Calculated properties

MgCuAl (space group #74) | PBEsol | formation energy from the elements -0.2 eV per atom